Calculated properties

bare Cu(111) versus 4H-SiC(0001), with one H on each top Si atom, initial uptake of methoxo(methyl)bis(methylcyclopentadienyl)hafnium with no inhibitor, 10 Pa precursor partial pressure by transition-state theory on optB88-vdW//r2SCAN+rVV10 (no better than guessing on published processes) (remark: r2SCAN+rVV10 missed its lab check on sticking probabilities; first steps on ideal surfaces, not a film's selectivity; the limits are for a further step that takes 1 s or no time; this approach missed its lab check on selectivity; uptake on Cu(111) may be too high; uptake on H-terminated SiC may be too low) => lower limit of log10 of the uptake rate on Cu(111) over that on H-terminated SiC (150 °C) 14.8, lower limit of log10 of the uptake rate on Cu(111) over that on H-terminated SiC (250 °C) 11.8, lower limit of log10 of the uptake rate on Cu(111) over that on H-terminated SiC (350 °C) 9.8, upper limit of log10 of the uptake rate on Cu(111) over that on H-terminated SiC (150 °C) 23.0, upper limit of log10 of the uptake rate on Cu(111) over that on H-terminated SiC (250 °C) 18.4, upper limit of log10 of the uptake rate on Cu(111) over that on H-terminated SiC (350 °C) 15.3